## SnPt$_{10}$Ge in P$\bar{1}$, No. 2
AM05 results
remark: doubtful: it includes the strain energy of another functional's geometry
E$_{form}$: -0.16 eV per atom

## ZnSc$_{2}$La in P4mm, No. 99
PET-OMat-S (machine-learned potential) results
E$_{form}$: -0.11 eV per atom

## CdK$_{2}$GeS$_{4}$ in C2, No. 5
SG4 results
remark: doubtful: it includes the strain energy of another functional's geometry
E$_{form}$: -0.80 eV per atom

## In$_{5}$Hf in Cmmm, No. 65
PET-MAD-S 1.6 (machine-learned potential) results
E$_{form}$: -0.07 eV per atom

## Si5Ge in P3m1
r2SCAN results
E$_{form}$: 0.01 eV per atom

## TaZr$_{2}$N$_{3}$ in Immm, No. 71
PBEsol results
E$_{form}$: -1.65 eV per atom

## Na3Sr3P2Sb in P-62m
r2SCAN+D3(BJ) results
E$_{form}$: -1.01 eV per atom

## CuSbAs$_{2}$ in I$\bar{4}$2d, No. 122
HSE06 results
E$_{form}$: 0.03 eV per atom

## Sc$_{2}$SiO$_{5}$ in Cmc2$_{1}$, No. 36
TM results
remark: doubtful: it includes the strain energy of another functional's geometry
E$_{form}$: -3.28 eV per atom

## Ba2MgAu in P4/mmm
r2SCAN results
E$_{form}$: -0.39 eV per atom

## PtVS$_{3}$Te in P3m1, No. 156
PBEsol results
remark: doubtful: it includes the strain energy of another functional's geometry
E$_{form}$: -0.57 eV per atom

## Li$_{2}$NaS$_{9}$ in Imm2, No. 44
LDA results
E$_{form}$: -0.63 eV per atom

## CaLaNi in Cmcm
PBEsol results
E$_{form}$: -0.19 eV per atom

## ZnAu$_{2}$Sc$_{2}$Mg$_{3}$ in P$\bar{4}$m2, No. 115
OFR2 results
remark: doubtful: it includes the strain energy of another functional's geometry
E$_{form}$: -0.48 eV per atom

## AlCu$_{2}$Si in Fm$\bar{3}$m, No. 225
TM results
E$_{form}$: 0.08 eV per atom

## InGa2P3 in Cc
LDA results
remark: doubtful: it includes the strain energy of another functional's geometry
E$_{form}$: -0.33 eV per atom

## SnHf$_{2}$ in I4/mcm, No. 140
LDA results
E$_{form}$: -0.36 eV per atom

## ZrHf$_{2}$Se$_{5}$Te in Cm, No. 8
rVV10 results
E$_{form}$: -1.20 eV per atom

## TlBi$_{2}$O$_{4}$F in C2/m, No. 12
BEEF-vdW results
E$_{form}$: -1.31 eV per atom

## GaIn$_{3}$N$_{2}$Sb$_{2}$ in Cm, No. 8
HSE06 results
E$_{form}$: 0.14 eV per atom

## Al$_{4}$CuNi$_{2}$Co in Pmmm, No. 47
SevenNet-l3i5 (machine-learned potential) results
E$_{form}$: -0.56 eV per atom

## Hg$_{3}$Cd$_{3}$S$_{2}$Se$_{4}$ in P3m1, No. 156
LDA results
E$_{form}$: -0.39 eV per atom

## Al$_{6}$CuAgBa$_{2}$ in R$\bar{3}$m, No. 166
rev-vdW-DF2 results
remark: doubtful: it includes the strain energy of another functional's geometry
E$_{form}$: -0.17 eV per atom

## SrAgO2 in P4/mmm
optPBE-vdW results
E$_{form}$: -1.71 eV per atom

## KSeO$_{2}$Cl in P2$_{1}$/m, No. 11
PBEsol results
E$_{form}$: -1.23 eV per atom

## Al$_{2}$SrC$_{2}$ in P$\bar{3}$m1, No. 164
HSE06 results
remark: doubtful: it includes the strain energy of another functional's geometry
E$_{form}$: -0.17 eV per atom

## SnPd$_{5}$As in P4/mmm, No. 123
PBEsol results
E$_{form}$: -0.50 eV per atom

## GaIr$_{3}$V$_{2}$ in P4/mmm, No. 123
r2SCAN results
E$_{form}$: -0.54 eV per atom

## Cs$_{2}$TeBr$_{4}$I$_{2}$ in I4/mmm, No. 139
HSE06 results
E$_{form}$: -1.13 eV per atom

## CaBa$_{3}$Se$_{4}$ in Cmmm, No. 65
mBEEF results
E$_{form}$: -2.26 eV per atom

## Ni$_{4}$PdW in F$\bar{4}$3m, No. 216
HSE06 results
E$_{form}$: 0.10 eV per atom

## Sc2MoAl3 in R-3m
PBEsol results
E$_{form}$: -0.41 eV per atom